Compound & Symmetry & System & expt. & Theory & Remark & Result \\
\hline
NaTcO$_{4}$ (sodium technetium oxide) & #88 & at 3 GPa & - & PET-OMat-S (machine-learned potential) & - & V/N 13 Å³ per atom \\
AlBP$_{2}$ & #160 & - & - & PBEsol & - & V/N 16 Å³ per atom \\
Ga$_{3}$Y$_{2}$Sb$_{5}$ (gallium yttrium antimonide) & #44 & - & - & PET-MAD-S 1.6 (machine-learned potential) & doubtful: it relaxed to a cell whose proportions differ from the given one's by over 8% & softest optical mode frequency at q = 0 (negative if unstable) 24.42 cm⁻¹ \\
TiWO$_{5}$ (titanium tungsten oxide) & #31 & - & - & PBE & - & electron effective mass m* 0.84 m₀ \\
W-Mo compound W$_{2}$Mo & #164 & +1.5% biaxial strain in the (0001) plane, other dimensions held & - & EAM (force field) & - & E(ε) − E(0) 14.59 meV/atom; average in-plane normal stress (+ tensile, − compressive) 9.501 GPa \\
CSiTi$_{2}$ & #59 & at 3 GPa & - & PBE & - & N(E) within ~0.2 eV of E$_{F}$ 0.391 states/eV per atom \\
Bi$_{2}$IO$_{4}$Pr & #123 & +1% uniaxial strain along [100], other dimensions held & - & SevenNet-l3i5 (machine-learned potential) & - & E(ε) − E(0) 0.875 meV/atom; uniaxial stress (tension positive) 1.403 GPa \\
AsO$_{10}$P$_{4}$Ta & #7 & - & - & MACE-MPA-0 (machine-learned potential) & - & softest optical mode frequency at q = 0 (negative if unstable) 48.67 cm⁻¹ \\
Bi2S3 & - & sheet & - & PBE & - & electron effective mass m* 0.15 m₀ \\
Ag3Cu3AlSn & Pm & +3.6% biaxial strain in the (001) plane & - & PBE & - & V/N 17 Å³ per atom \\
ordered Cd$_{0.5}$Zn$_{0.5}$O & #26 & - & - & PET-OMat-S (machine-learned potential) & - & V/N 15 Å³ per atom \\
V-Re compound VRe$_{3}$ & #65 & - & - & SCAN & - & N(E) within ~0.2 eV of E$_{F}$ 0.801 states/eV per atom; avg. Fermi velocity v$_{F}$ 5.846 10⁵ m/s \\
Pt & - & - & bulk modulus 278.3 GPa (300 K) & r2SCAN & - & bulk modulus B$_{0}$ 273 GPa \\
Ge$_{2}$Si & #225 & - & - & LDA & without LO-TO splitting & highest-frequency Γ mode without LO–TO splitting 234 cm⁻¹ \\
Y$_{2}$Sc$_{5}$N$_{7}$ (yttrium scandium nitride) & #166 & +3% biaxial strain in the (0001) plane & - & LDA & - & calculated E$_{gap}$ 0.0 eV \\
cubic perovskite O$_{3}$SrTi & - & +2% biaxial strain in the (001) plane & - & rigid-ion Morse (force field) & - & E(ε) − E(0) 7.257 meV/atom; average in-plane normal stress (+ tensile, − compressive) 4.664 GPa \\